DFT results

Within r2SCAN meta-GGA, Ba3V2O3S4 (space group P63) is found to have a root-mean-square displacement of barium along the c axis at 298 K of 0.119 Å, an rms displacement of Ba perpendicular to c at 298 K of 0.110 Å, a root-mean-square displacement of vanadium along the c axis at 298 K of 0.088 Å, an rms displacement of V perpendicular to c at 298 K of 0.095 Å, a root-mean-square displacement of oxygen along the c axis at 298 K of 0.128 Å and an rms displacement of O perpendicular to c at 298 K of 0.116 Å.
Na3B3O5(OH)2 (space group Pnma) was studied in r2SCAN meta-GGA, where its B a-axis RMS displacement at 298 K equals 0.086 Å, its root-mean-square displacement of boron atoms along b at 298 K equals 0.106 Å, its root-mean-square displacement of boron along the c axis at 298 K equals 0.084 Å, its O a-axis RMS displacement at 298 K equals 0.094 Å, its root-mean-square displacement of oxygen atoms along b at 298 K equals 0.131 Å and its root-mean-square displacement of oxygen along the c axis at 298 K equals 0.092 Å.